NH$_{3}$(ads) on F-precovered Ir(111) with an F areal density of 13.6 × 10^14 cm⁻², A = 1.03 nm²
functional: r2SCAN+rVV10//rev-vdW-DF2
remark: the same calculation in rev-vdW-DF2 missed its lab check on clean surfaces
surface binding energy of the adsorbate, E$_{b}$ (negative if bound): -3.42 eV
adsorption energy difference from the bare surface (positive if weaker): -1.94 eV

bare Au(111), ordered monolayer of the phosphonic acid C8H19O3P (R-PO(OH)2 → RPO3* + H2, R = octyl), 3.92 molecules per nm², 2 per cell
functional: optB88-vdW on rev-vdW-DF2 geometries
remark: this kind of calculation missed its lab check; such changes were mostly too negative; noisy by about 0.05 eV; without the herringbone reconstruction
work function change upon coating: 0.08 eV

In-Ga-Zn oxide (amorphous, 2:1:1 metal atomic ratio), In atom (bonded to 6 O at 2.11 to 2.44 Å) (the lower in coupling of 2 such), sample 4, generated by quenching, no defect introduced
functional: r2SCAN with semicore states
remark: such values missed their lab check, which had only other elements; a learned potential made the glass
indium-115 quadrupolar coupling C_Q: -171 MHz

TiCl4 adsorbed on bare TiC(100), coverage 0.82 per nm², intact
functional: rev-vdW-DF2
remark: the same calculation in r2SCAN+rVV10 missed its lab check
adsorption energy, negative when adsorption is favourable: -2.81 eV

a-In-Ga-O (cation ratio In:Ga = 3:1), In atom (bonded to 6 O at 2.11 to 2.27 Å), sample 2, generated by quenching, no defect introduced
functional: DFT (r2SCAN)
remark: such values missed their lab check, which had only other elements; a learned potential made the glass
indium-115 quadrupolar coupling C_Q: 214 MHz
asymmetry η$_{Q}$ of the quadrupole coupling tensor: 0.39

4H-CSi, defect pair of a carbon monovacancy and antisite silicon on the carbon sublattice, 4H polytype, charge 0, on the C site with 4 Si at 1.89 Å and the C site with 4 Si at 1.88 to 1.90 Å, atom: Si with 4 Si at 2.16 to 2.23 Å, part of the defect
functional: r2SCAN ΔSCF
remark: such values missed their lab check; the frozen core may make Si's shifts 10 to 20% too large
Si 2p core-level binding energy shift relative to the average over Si sites in the perfect crystal: -2.74 eV
initial-state term of ΔE$_{B}$(Si 2p) (reference: mean over Si sites in the perfect lattice): -2.34 eV
ΔE$_{B}$(Si 2p) due to final-state effects (vs. site-averaged Si in the pristine host): -0.40 eV

hydroxylated (001) surface of monoclinic HfO$_{2}$ with 7.6 bridging OH groups per nm², surface O atom (bonded to 2 Hf, and to Hf of the adsorbate; 0.1 Å below the adsorbate-free surface's top heavy atom; O-Hf 2.14 to 2.15 Å, O-adsorbate Hf 1.98 Å) beside the adsorbed product of the step O-H* + O-Hf(NEtMe)3* → (O)2Hf(NEtMe)2* + HNEtMe (earlier: Hf(NEtMe)4 binds at O-H and loses NEtMe as HNEtMe), adsorbed at an areal density of 0.95/nm²
functional: HSE06 ΔSCF on r2SCAN+rVV10 geometries
remark: its lab check passed, but had no case like this; the product may have lower forms
binding energy E$_{b}$ of the oxygen 1s level with respect to the vacuum level of the surface without adsorbates (calibrated to one measured line): 535.93 eV
O 1s relative binding energy (substrate line set to zero): 0.62 eV

gas-phase dissociative electron attachment e⁻ + RhCp(N2) → Rh(N2) + Cp⁻
functional: B2GP-PLYP-D3(BJ)//ωB97X-D3(BJ)
remark: not checked against measurements; a ground state's spin is unsure
thermodynamic energy threshold E$_{thr}$ at 0 K: 1.33 eV